compound & system & functional & remark & energy of the final state relative to the neutral dangling bond alone, H2 in the gas and a hole at the valence edge of 4H-SiC [eV] \\
\hline
a C dangling bond (backed by three Si, a C adatom over a second-layer C) near the interface of nitrided SiO2 on the polar faces of 4H-SiC & 0.5 Å into the amorphous SiO2 from interface 1, the Si face, (0001), of 4H-SiC against nitrided SiO2, total charge +1, reaction: C-H + H in a bond of the channel → bare C + H2 & r²SCAN & one path at one site in one model; the bonds that change differ from those named; an end point may not be fully relaxed; the path dips below its end; the same calculation in HSE06 missed its lab check & -1.94 \\
threefold-coordinated C atom with one dangling bond and three Si neighbours, near the interface between Al$_2$O$_3$ and 4H-SiC(0001) & 0.9 Å into the 4H-SiC from interface 2, the C face, (000-1), of 4H-SiC against Al2O3, total charge +1, reaction: among the atoms of C-H + H in a bond of the channel, a step that breaks C-Si, C-H and Al-H and forms C-H and C-Al & r²SCAN & one path at one site in one model; the products have a lower arrangement; the same calculation in HSE06 missed its lab check & -1.01 \\